Computed values

Within MACE-MPA-0 (machine-learned potential), the (10-10) surface of Zr3C2N (P-3m1) (5.7 Å film) is found to have a γ_surf of 3.37 J/m².
The (110) facet of Mg-Zr-Co compound MgZr3Co2 (P4/mmm) (8.6 Å thick film) was studied in PBEsol, where its γ_surf equals 1.41 J/m².
Within PET-OMAD-S+D3(BJ) (machine-learned potential), the (11-20) surface of InGa2B2P5 (R3m) (3.6 Å film) is found to have a γ_surf of 0.77 J/m².
the B-Ta2O5 (110) surface (C2/c) (9.1 Å thick film) was studied in PBEsol, where its γ_surf equals 1.06 J/m².